{"compound": "FeTa2S6", "space_group": "Cm", "method": "HSE06", "calculated monolayer bandgap E_g [eV]": 2.03}
{"compound": "Heusler ScCu2Ga", "space_group": "Fm-3m", "system": "neutral Sc vacancy, Sc-rich", "method": "r2SCAN", "formation energy [eV]": 0.58}
{"compound": "Na2TiF6 (sodium fluorotitanate)", "space_group": "P321", "system": "(10-10) surface, outermost layer F, subsurface F", "method": "r2SCAN", "vertical relaxation of surface fluorine (negative towards the centre of the slab) [Å]": -0.43}
{"compound": "Ni(N2H5)2(SO4)2 (nickel hydrazinium sulfate)", "space_group": "P-1", "system": "(010) surface, outermost layer H, subsurface O", "method": "r2SCAN+U+rVV10", "vertical relaxation of surface hydrogen (negative towards the centre of the slab) [Å]": -0.34}